Mg3Y3PtCu2 [P-62m, no. 189]; MS-B86bl; density of states within about 0.4 eV of the Fermi energy 0.884 states/eV per atom
RuCuZn2 [C2/m, no. 12], point defect Zn_Cu^{×}, 36-atom supercell; BEEF-vdW; density of states within about 0.4 eV of the Fermi energy 0.556 states/eV per atom
ordered Hf0.5Ti0.5NbO4 [Pm, no. 6], point defect V_Nb^{×} (site 1 of 2), 24-atom supercell; r2SCAN+D3(BJ); density of states within about 0.4 eV of the Fermi energy 0.635 states/eV per atom
La4PdZn [P4/mcc, no. 124], point defect In_Pd, 1 out of 4; HISS (remark: doubtful: it relaxed to a cell whose proportions differ from the given one's by over 8%); density of states within about 0.4 eV of the Fermi energy 1.147 states/eV per atom
ordered Cs0.5K0.5InPb [P4mm, no. 99], point defect Sr_K, 1 out of 4; r2SCAN+SOC (remark: doubtful); density of states within about 0.4 eV of the Fermi energy 0.218 states/eV per atom
Sc3RuAl3Sn2 [P-62m, no. 189]; HSE06; density of states within about 0.4 eV of the Fermi energy 0.195 states/eV per atom
ZrWMoN2 [Cc, no. 9]; r2SCAN; density of states within about 0.4 eV of the Fermi energy 0.403 states/eV per atom
CuGePSe [R3m, no. 160]; HSEsol; density of states within about 0.4 eV of the Fermi energy 0.067 states/eV per atom
PtNi3Si4 [P21/m, no. 11]; vdW-DF-cx; density of states within about 0.4 eV of the Fermi energy 0.294 states/eV per atom
CoNi2Cu [P4/mmm, no. 123], point defect Mn_Cu, 1 out of 8; PBEsol; density of states within about 0.4 eV of the Fermi energy 0.962 states/eV per atom; spin polarisation of the electronic states near the Fermi level -51.85 %; net spin magnetisation per cell 25.43 μB; largest local magnetic moment (spin contribution) 3.189 μB
V2CoGa [P4/mmm]; r2SCAN+rVV10; density of states within about 0.4 eV of the Fermi energy 1.032 states/eV per atom
Sn3CuAg2 [R-3c, no. 167]; r2SCAN+SOC; density of states within about 0.4 eV of the Fermi energy 0.356 states/eV per atom; ΔE_mix vs. P63/mmc SnCu and P63/mmc SnAg 29.75 meV per atom
Hf4CuP [P4/mcc], Ni substituting for Cu, 1 in 4; HSE06; density of states within about 0.4 eV of the Fermi energy 0.648 states/eV per atom
Ru3GeSi2 [P4/mmm, no. 123], point defect V_Ru^{×} (14-fold site), 24-atom supercell; revTPSS; density of states within about 0.4 eV of the Fermi energy 0.275 states/eV per atom
TiCuAl4 [I4/mmm], Hf substituting for Ti, 1 in 4; PBEsol; density of states within about 0.4 eV of the Fermi energy 0.810 states/eV per atom
Ti3Ta4SiC4 [P3m1], neutral Si-on-C antisite (site 2 of 4), 48-atom cell; r2SCAN; density of states within about 0.4 eV of the Fermi energy 0.461 states/eV per atom
Ca2S [R-3m, no. 166], point defect V_Ca^{×} (3-fold site), 24-atom supercell; r2SCAN-L; density of states within about 0.4 eV of the Fermi energy 0.413 states/eV per atom
infinite-layer BaCuO2, point defect F_O, 1 out of 16; HSE06; density of states within about 0.4 eV of the Fermi energy 0.133 states/eV per atom
CoSeS [P213, no. 198]; r2SCAN; density of states within about 0.4 eV of the Fermi energy 0.752 states/eV per atom
Ba3LiZn2Cd3Ga6 [C2, no. 5]; r2SCAN+D4; density of states within about 0.4 eV of the Fermi energy 0.465 states/eV per atom
hcp Fe [P63/mmc, no. 194], point defect Ta_Fe, 1 out of 36; r2SCAN+rVV10; density of states within about 0.4 eV of the Fermi energy 0.980 states/eV per atom; spin polarisation of the electronic states near the Fermi level -68.35 %; net spin magnetisation per cell 94.79 μB; largest local magnetic moment (spin contribution) 2.906 μB
CoPd3Ni4 [C2/m, no. 12], point defect Fe_Co, 1 out of 4; HSE03 (remark: doubtful: the cells may be in different spin or electronic states, so their differences needn't come from the stated change); density of states within about 0.4 eV of the Fermi energy 0.352 states/eV per atom; spin polarisation of the electronic states near the Fermi level -35.97 %; net spin magnetisation per cell 28.2 μB
α-MoB2 [P6/mmm, no. 191], point defect Na_Mo, 1 out of 18; r2SCAN; density of states within about 0.4 eV of the Fermi energy 0.451 states/eV per atom
YHf2Zn6 [P6/mmm, no. 191], point defect Y_Zn^{×}, 27-atom supercell; r2SCAN; density of states within about 0.4 eV of the Fermi energy 0.501 states/eV per atom
Nb2VAu2 [I4/mmm, no. 139], neutral vanadium on the Au site, 25-atom supercell; r2SCAN+SOC; density of states within about 0.4 eV of the Fermi energy 0.812 states/eV per atom
Ca4PdAg [P4/mcc]; MS1; density of states within about 0.4 eV of the Fermi energy 0.634 states/eV per atom
Ru3Sn2S2 [R-3m, no. 166], point defect V_Sn^{×} (6-fold site), 28-atom supercell; optB88-vdW; density of states within about 0.4 eV of the Fermi energy 1.087 states/eV per atom
AlB7P6As2 [P3m1, no. 156], point defect B_i^{×}, 48-atom supercell; r2SCAN; density of states within about 0.4 eV of the Fermi energy 0.101 states/eV per atom
Sr7In3O2 [P2/m, no. 10], point defect V_In^{×} (next to 12 Sr), 24-atom supercell; r2SCAN; density of states within about 0.4 eV of the Fermi energy 0.345 states/eV per atom
YPtZnAl2 [I4mm, no. 107]; TM; density of states within about 0.4 eV of the Fermi energy 0.505 states/eV per atom
MoPt2Cu [Cmmm, no. 65]; HSE06; density of states within about 0.4 eV of the Fermi energy 0.438 states/eV per atom
Hf4AuGeN2 [P-6m2, no. 187], point defect V_Au^{×}, 32-atom supercell; OFR2; density of states within about 0.4 eV of the Fermi energy 0.428 states/eV per atom